First-principles data

Q: What does r2SCAN+U give for FeGeF6 (P-1) (at 300 K)?
A: The 50% thermal conductivity accumulation frequency is 62 1/cm and the 90% thermal conductivity accumulation frequency is 234 1/cm.